Simulation summary

AsGe3Sc8Te4 (R-3m) by r2SCAN meta-GGA -> wavelength (dip in reflectance) 520 nm, reflectance (dip in reflectance) 38 %
Yb2BeSi3 (Fmmm) by r2SCAN meta-GGA -> permittivity at 633 nm (ε1) 6.5, permittivity at 633 nm (ε2) 14